Task: estimate the r²SCAN+rVV10 result for a surface O atom (bonded to Ga and In, and to Zr of the adsorbate; 0.4 Å below the adsorbate-free surface's top heavy atom) beside reacted Zr(NMe2)4 (turned into C8H25N4Zr (with H from the slab, on Ga and O)) on amorphous InGaZnO4 with 6.9 OH per nm² (coverage 0.86 per nm²) (remark: one small patch, and a learned potential made the glass; the surface is metastable, as it has a lower form; other products may be lower).
Answer: length of the O–Ga bond 1.93 angstrom, length of the O–In bond 2.07 angstrom and substrate–adsorbate bond distance d(O–Zr) 2.16 angstrom